PBEsol on HSE06 geometries run on B4 zinc monoxide, Ir_Zn center, charge +1, spin 1, about Cs symmetry, nucleus: Zn with 4 O at 1.95 to 1.96 Å, 3.4 Å from the atom with the most spin, mean of 2 alike (remark: the isotropic part lacks core polarization) finished: a_iso(⁶⁷Zn) = 8.35 MHz, axial hyperfine parameter b(⁶⁷Zn) (where A∥ = a + 2b) = 0.82 MHz